Computed values

## Mg<sub>2</sub>Hf<sub>3</sub>TiO<sub>10</sub> (Cm, No. 8)
r²SCAN results
average distance from Ti to its 6 nearest neighbors: 2.006 Å
average distance from Hf to its 6 nearest neighbors: 2.075 Å

## Mg<sub>3</sub>HfTi<sub>2</sub>N<sub>6</sub> (C2/m, No. 12)
r²SCAN results
average distance from Ti to its 6 nearest neighbors: 2.104 Å

## Ta<sub>3</sub>TiP<sub>4</sub> (C2, No. 5)
r²SCAN results
average distance from Ti to its 6 nearest neighbors: 2.524 Å
average distance from Ta to its 6 nearest neighbors: 2.531 Å

## Rb4TiVF10 (C2/m)
PBEsol results
average distance from Ti to its 6 nearest neighbors: 1.940 Å
average distance from V to its 6 nearest neighbors: 1.979 Å

## Zr2TiSiO8 (Pm)
HSE06 results
average distance from Ti to its 6 nearest neighbors: 1.987 Å
average distance from Si to its 6 nearest neighbors: 1.865 Å

## Hf<sub>6</sub>TiMoC<sub>6</sub>N<sub>2</sub> (Imm2, No. 44)
r²SCAN results
average distance from Ti to its 6 nearest neighbors: 2.241 Å

## Zr<sub>2</sub>TiV<sub>3</sub>N<sub>8</sub> (Cm, No. 8)
r²SCAN results
average distance from Ti to its 6 nearest neighbors: 2.058 Å
average distance from V to its 6 nearest neighbors: 2.019 Å

## Ti<sub>2</sub>VSe<sub>6</sub> (C2/m, No. 12)
r²SCAN+D3(BJ) results
average distance from Ti to its 6 nearest neighbors: 2.536 Å